{"compound": "Sn₂PSe₂", "space_group": "R3̄m", "system": "ε_[112̄0] = +1.6%, uniaxial", "method": "r2SCAN+D3(BJ)", "N(E) within ~0.2 eV of EF [states/eV per atom]": 0.219, "energy relative to the unstrained structure [meV/atom]": 1.935, "stress along the uniaxial loading direction (positive for tension) [GPa]": 1.519}
{"compound": "Al₅N₂Sb₃", "space_group": "Cm", "system": "lattice fixed to that of Ga₅N₂Sb₃", "method": "optPBE-vdW", "N(E) within ~0.2 eV of EF [states/eV per atom]": 0.122}
{"compound": "InNiPtMg", "space_group": "F4̄3m", "system": "under uniaxial strain of +2% in the [111] direction, other dimensions fixed", "method": "PBEsol+SOC", "N(E) within ~0.2 eV of EF [states/eV per atom]": 0.528, "mean Fermi speed [10⁵ m/s]": 6.378}
{"compound": "Al₂AuSrGe", "space_group": "I4mm", "system": "lattice fixed to that of SrAuIn₂Ge", "method": "DFT-r2SCAN", "N(E) within ~0.2 eV of EF [states/eV per atom]": 0.277}
{"compound": "Pd₂ZrSb", "space_group": "P6₃/mmc", "method": "MS-B86bl", "N(E) within ~0.2 eV of EF [states/eV per atom]": 0.601}
{"compound": "WTa₄", "space_group": "I4/m", "method": "DFT-HSE06", "N(E) within ~0.2 eV of EF [states/eV per atom]": 0.796}
{"compound": "MgMn4Ga3", "space_group": "R-3m", "method": "DFT-PBEsol", "N(E) within ~0.2 eV of EF [states/eV per atom]": 0.662, "near-EF spin polarization [%]": -53.49, "largest local spin magnetic moment μ_spin [Bohr magnetons]": 2.144}
{"compound": "CuPd₃Pt₂", "space_group": "P4/mmm", "system": "ε_[100] = +0.8%, uniaxial", "method": "DFT-HSE06", "N(E) within ~0.2 eV of EF [states/eV per atom]": 0.918}